Calculated properties

Calculations on a Ga dangling bond with three N back-bonds and added SH near the SiO2 interface on the polar faces of GaN (SiO2/GaN interface 1, gallium-polar (0001) orientation of the GaN, 0.7 Å into the GaN) with TASK (remark: one site in one model; a metastable level in HSE06; a lower structure may be missing; the passivant also bonds to other atoms; a nearby site is lower; a lower state of another sort isn't counted; its depth differs with its charge; the same calculation in HSE06 missed its lab check) yield a Fermi level position above the GaN VBM where the stable charge state changes between +2 and +1 of 0.84 eV. With HSE06 hybrid DFT, we obtain for an N vacancy close to the Si3N4/GaN interface for the two polar orientations of GaN (Si3N4/GaN interface #1 (Ga-polar, (0001)), 5.1 Å on the amorphous Si3N4 side) (remark: one site in one model; a metastable level; the glass itself may hold the carrier; includes a wider rearrangement of the stack; the carrier is trapped on other atoms nearby; this method missed its lab check) a Fermi level position above the GaN VBM where the stable charge state changes between +2 and +1 of 0.61 eV.